We ran DFT-r2SCAN on the point defect Bᵢ in Y₄Rh₃Pt₉ (Pm3̄n) and found that its binding energy of a single interstitial B atom is 2.14 eV, its lattice volume expansion due to a single boron interstitial is 7.3 Å3 and its change in total cell magnetisation on addition of one boron atom is 0.00 μB.
We ran DFT-HSE06 on Zn₃GaAl₅Se₁₀S₂ (C2) and found that its theoretical energy gap is 2.84 eV.
We ran DFT-r2SCAN on SmTa26BC26 (P-3m1) and found that its bulk modulus is 325 GPa.
We ran the study of a defect (r2SCAN+rVV10, against HSE06's band edges) on P on S's site in GeS2 (Ibam) and found that its defect formation energy E_f (EF at midgap, most favorable chemical potentials) is 1.40 eV.
We ran DFT-r2SCAN on the (02-21) surface of Nb6Ni16Ge3As4 (R-3m) (no spin) and found that its surface energy is 1.81 J/m².
When the (110) surface of NdGaN2 (I-42d) is calculated with DFT-r2SCAN (remark: 4f levels left out), the IP is 3.64 eV.
We ran r2SCAN+rVV10 on β-NaFeO2-type LiInSe₂ and found that its volume is 26.0 Å3/atom.
When Cs₆Cu₃FeTa₂Se₄S₈ (Fddd) is calculated with DFT-r2SCAN, the heat of formation is -1.14 eV atom⁻¹.